First-principles data

Compound & Case & Functional & Remark & Mean initial-state O 1s binding-energy shift (relative to the same atoms without the defect) [eV] \\
\hline
amorphous InGaZnO$_{4}$ & 13 O atoms (those within 4 Å of the defect) at interstitial H (charge -1; as H on metal; nearest metals Zn at 1.6 Å, Zn at 1.8 Å, In at 2.7 Å, In at 2.7 Å and Zn at 3.2 Å) & r²SCAN & not checked against measurements; a learned potential made the glass; usually not the lowest form at this charge; includes a lasting rearrangement of the glass; without the cell's charged background, about 0.2 eV higher per unit of positive charge & -0.12 \\
a-In–Ga–Zn–O with cation ratio In:Ga:Zn = 2:1:1 & 11 non-hydroxyl O atoms (those within 4 Å of the defect) at interstitial H (charge +1; as a hydroxyl; nearest metals Zn at 2.3 Å, In at 2.6 Å, In at 2.7 Å, In at 2.9 Å and In at 2.9 Å) & r²SCAN & not checked against measurements; a learned potential made the glass; without the cell's charged background, about 0.2 eV higher per unit of positive charge & 0.08 \\